Q: What does LDA give for monoclinic Mg$_4$ZnCdO$_6$ in C2 (remark: doubtful: it includes the strain energy of another functional's geometry)?
A: The ΔH$_f$ is -2.46 eV per atom.

Q: What does PBEsol give for monoclinic Tl$_5$Br$_4$I in C2/m?
A: The ΔH$_f$ is -0.85 eV per atom.

Task: estimate the r²SCAN result for monoclinic MgBH$_5$ in C2/c.
Answer: ΔH$_f$ -0.19 eV per atom

Q: What does r²SCAN give for PdPtFeTe6 in P312 (remark: doubtful: it includes the strain energy of another functional's geometry)?
A: The ΔH$_f$ is -0.24 eV per atom.